First-principles data

lanthanum yttrium nitride (LaY4N5) (R-3m, No. 166), O atom occupying a N lattice site (ON) (site 2 of 3), site fraction 1/15 / PBE (remark: doubtful) / substitution energy -3.43 eV
ordered Zr0.5Ti0.5N (010) surface (Pmmn, No. 59), slab thickness = 4.4 Å / r²SCAN / density of states within about 0.2 eV of the Fermi level 0.480 states/eV per atom
silver titanium tungsten oxide (Ag2TiWO6) (R3, No. 146) / HSEsol / calculated band gap 3.00 eV
indium lead telluride (InPbTe2) (P4/mmm, No. 123), (110) facet, slab thickness = 9.5 Å / PBEsol / work function 4.38 eV
V2N3 (P-3m1) / PET-OMAD-S (machine-learned potential) / volume 8.2 Å³ per atom
Ta-Cu compound TaCu (R-3m, No. 166), (11-20) facet, slab thickness = 8.3 Å / PBEsol / surface energy 2.19 J/m²
ordered Zn0.5Cd0.5SnAsP (P1, No. 1) / r²SCAN / bulk modulus 64 GPa
Lu-Al compound LuAl3 (P63/mmc, No. 194), (0001) facet, slab thickness = 6.9 Å / r²SCAN / work function 3.83 eV
arsenic triselenide (C2/m, No. 12) / PBE+D3(BJ) / mean spacing of the layers 6.582 Å
sodium tellurite (P-3, No. 147) / MS2 / calculated band gap 3.43 eV
fluorite cadmium fluoride (111) surface (Fm-3m, No. 225), slab thickness = 19.0 Å / HSE06@PBE / ionization potential 9.96 eV [experiment: CdF2 (Fm-3m): ionisation energy 11.7 eV (photoemission threshold, Ar-sputtered and annealed surface, UPS)]
B2 CoFe (Pm-3m) / LDA / density of states within about 0.2 eV of the Fermi level 0.846 states/eV per atom / mean Fermi velocity 3.022 10⁵ m/s / spin polarisation near the Fermi level -66.07 % / largest spin moment on one atom 2.677 μB [experiment: ordered moment 3 μB (B2, for Fe, ordered alloy, approximate value, polarised neutron diffraction)]
Ga3Al3As4P2 (Cm, No. 8) / PBEsol / volume 21.9 Å³ per atom
InBP2 (R3m, No. 160), Ge atom occupying an In lattice site (GeIn), site fraction 1/7 / PBEsol / lattice constant a 3.595 Å / lattice constant c 18.77 Å / mean distance from the doped site to its 4 nearest neighbours 2.335 Å / change in volume per atom -2.039 %
InAl3O6 (R3) / PBE / elastic constant C13 99.79 GPa / elastic constant C33 341.3 GPa / elastic constant C44 95.07 GPa
cadmium oxide (001) surface (P42/mnm, No. 136), slab thickness = 7.2 Å / r²SCAN / mean distance to the nearest neighbour 2.113 Å / distance between the film's outermost nuclei 5.572 Å / shortest distance between two atoms 2.106 Å